## BeInAlTeSe3 (space group No. 1), at 1.5 gigapascals
r²SCAN results
remark: without LO-TO splitting
top zone-centre optical mode: 476 cm^-1

## ordered Sc0.25In0.25Al0.5N (space group No. 10)
r²SCAN results
remark: without LO-TO splitting
top zone-centre optical mode: 680 cm^-1

## Re9CN2 (space group No. 189)
r²SCAN results
computed energy band gap: 0.00 eV

## In3Al4P4As3 (space group No. 160)
PET-OMat-S (machine-learned potential) results
formation energy from the elements: -0.38 eV/atom

## GaB4P4Sb (space group No. 82)
r²SCAN results
average electron effective mass: 0.31 m_0

## Ca2HfZrSbP3 (space group Pm)
LAK results
remark: doubtful: it includes the strain energy of another functional's geometry
formation energy from the elements: -1.19 eV/atom

## TaV2N3 (space group R32), on the lattice of TaW2N3
optB88-vdW results
computed energy band gap: 0.00 eV

## RbF2 (rubidium fluoride) (space group No. 139)
vdW-DF-cx results
remark: doubtful: the average over energy may be far from the value at the Fermi level itself, and can even change the other way
mean density of states in a window of roughly ±0.4 eV centred on EF: 0.898 states/eV per atom

## MgPb2Sn2Se5 (magnesium lead tin selenide) (space group No. 160)
r2SCAN+rVV10+SOC results
formation energy from the elements: -0.66 eV/atom

## MgAl2Se4 (magnesium aluminum selenide) (space group No. 121), under biaxial strain of +1.5% in the (001) plane
PBEsol results
remark: without LO-TO splitting
top zone-centre optical mode: 401 cm^-1

## Cd3HgSeS2Te (space group Cm)
HSE06 results
formation energy from the elements: -0.60 eV/atom

## Mg2GeO4 (space group Imma), +2% uniaxial strain along [001]
HSE06 results
min. optical phonon freq. at Γ (imag. as negative): 158.4 cm^-1

## Pb2S3 (lead sulfide) (space group No. 12)
rVV10 results
min. optical phonon freq. at Γ (imag. as negative): 28.37 cm^-1

## scheelite-type LuVO4 (space group I41/a), at 5 GPa
PBEsol results
min. optical phonon freq. at Γ (imag. as negative): 116.0 cm^-1

## ZrSn2S4Se2 (space group No. 8)
PET-OMat-S+D3(BJ) (machine-learned potential) results
bulk elastic modulus: 31 GPa

## PtSeTe (space group No. 12)
HSE06+D3(BJ) results
mean density of states in a window of roughly ±0.2 eV centred on EF: 0.268 states/eV per atom